DFT results

[r²SCAN] rhombohedral Pb₂NaCsBr₆ [R3, No. 146], neutral Liᵢ, pure-element reservoirs, 30-atom supercell: formation energy = -0.63 eV
[HSE06] hexagonal Ni₃Sc₂Si [P6₃/mmc, No. 194], (101̄0) facet, 8.6 Å thick layer: work function = 3.64 eV
[HSE06] cubic OsLaRa₂O₆ [Fm3̄m, No. 225], (1 1 0) facet, 12.2 Å thick layer (remark: not the ground state): computed band gap = 1.08 eV
[LAK] rhombohedral LiNaRbAsCl₆ [R3, No. 146] (remark: doubtful: it includes the strain energy of another functional's geometry): formation energy = -1.63 eV per atom
[r²SCAN] trigonal Zn₂MgF₆ [P3̄1m, No. 162], (101̄0) facet, 17.7 Å thick layer: surface energy = 0.86 J/m²
[LDA] YNi4Ge [Cmmm]: density of states within about 0.4 eV of the Fermi level = 0.684 states/eV per atom
[r2SCAN+SOC] tetragonal SnCdCu₂Te₄ [I4̄2m, No. 121], Hg(Cd), 1-in-4 replacement: substitution energy = 0.58 eV
[rVV10] monoclinic PdTa₂Se₆ [C2/m, No. 12], Cl(Se) (site 3 of 3), 1-in-30 replacement: density of states within about 0.4 eV of the Fermi level = 0.207 states/eV per atom
[HISS+SOC] IrZn8, (100) film, about 8 Å thick ({110} on the underlying cubic axes), with Cd for the outermost Zn: work function = 3.92 eV
[rev-vdW-DF2] W3MoSe8 [P-6m2], Sb substituting for Se (site 4 of 4), 1 in 24: substitution energy = 2.16 eV
[HSE06] tetragonal SnFe₂Ba₃O₉ [P4/mmm, No. 123], Cr(Fe), 1-in-4 replacement: density of states within about 0.4 eV of the Fermi level = 0.102 states/eV per atom, spin polarisation near the Fermi level = 59.12 %, net spin moment of the cell = 14 μB, largest spin moment on one atom = 4.066 μB
[HSE06] monoclinic MgCd₄S₃Te₂ [Cm, No. 8]: mean distance from Te to its 4 nearest neighbours = 2.793 Å
[LDA] tetragonal BaLi₂SiTe₄ [I4̄2m, No. 121], (1 0 0) facet, 11.2 Å thick layer (remark: doubtful: it includes the strain energy of another functional's geometry): surface energy = 0.42 J/m²
[r²SCAN] monoclinic AlWO₄ [C2/m, No. 12], Zr(Al), 1-in-6 replacement: lattice constant a = 9.182 Å, lattice constant c = 4.577 Å, mean distance from the doped site to its 6 nearest neighbours = 2.073 Å
[r²SCAN] orthorhombic Co₅LaP₃ [Cmcm, No. 63], Cl(P) (6-fold site), 1-in-12 replacement: substitution energy = 3.00 eV
[LDA] tetragonal Sc₂Ge [P4/nmm, No. 129], (1 0 0) facet, 10.1 Å thick layer: work function = 3.29 eV
[HISS] tetragonal SnNiSrGe₂ [I4mm, No. 107]: density of states within about 0.4 eV of the Fermi level = 0.288 states/eV per atom
[r2SCAN+rVV10] MnRu4FeGa2 [P4/mmm], Zn substituting for Ga (site 1 of 2), 1 in 8: substitution energy = 1.03 eV
[HISS] tetragonal ordered ZnS₀.₈Te₀.₂ [I4̄, No. 82]: computed smallest direct gap = 3.353 eV, hole mass (harmonic mean over directions) = 0.438 m_e
[MS0] tetragonal SnSi₅C₆ [P4̄m2, No. 115], neutral V(C) (site 2 of 3), pure-element reservoirs, 48-atom supercell (remark: doubtful: it includes the strain energy of another functional's geometry): formation energy = 4.77 eV
[r²SCAN] Mg2Pt3Al [Cmmm], (010) surface, 18.5 Å film: computed band gap = 0.00 eV
[r²SCAN] cubic BiNiZr [F4̄3m, No. 216], (1 1 0) facet, 11.0 Å thick layer: density of states within about 0.2 eV of the Fermi level = 0.483 states/eV per atom
[r²SCAN] orthorhombic LiKO [Cmce, No. 64], (0 0 1) facet, 12.8 Å thick layer: ionization energy = 4.29 eV
[WC] rhombohedral CuAg [R3̄m, No. 166], (112̄0) facet, 8.3 Å thick layer: work function = 4.36 eV